First-principles data

formula & case & theory & remark & result \\
\hline
OH-terminated amorphous Al2O3 (7.2 OH nm⁻²) & reaction Mo(C6H6)2 → Mo(C6H6)* + C6H6 at a full inhibitor layer of aniline (bound by aniline + OH* → C6H6N* + H2O; 4.5 per nm²), surface cell area 1.11 nm², p = 10 Pa & transition-state theory on r2SCAN+rVV10 & not checked against measurements; a structure isn't fully relaxed; a surface atom is drawn up, over an unknown barrier; from a constrained structure, not a true saddle; one patch of a glass that a learned potential made; the final products' energy is unknown; the slab has a lower form; with estimated vibrations & log10(net TOF / s⁻¹) at 150 °C, without competing reactions -107.6; log10(net TOF / s⁻¹) at 250 °C, without competing reactions -86.9; log10(net TOF / s⁻¹) at 350 °C, without competing reactions -72.8 \\
OH-terminated amorphous TiO2 (4.1 OH nm⁻²) & reaction O-H* + HfI4 → O-HfI3* + HI, surface cell area 1.46 nm², p = 10 Pa & transition-state theory on optB88-vdW//r2SCAN+rVV10 & r2SCAN+rVV10 missed its lab check on sticking probabilities; one patch of a glass that a learned potential made & log10(net TOF / s⁻¹) at 150 °C, without competing reactions 4.0; log10(net TOF / s⁻¹) at 250 °C, without competing reactions 3.9; log10(net TOF / s⁻¹) at 350 °C, without competing reactions 3.9; log10(net TOF / s⁻¹) at 450 °C, without competing reactions 3.9 \\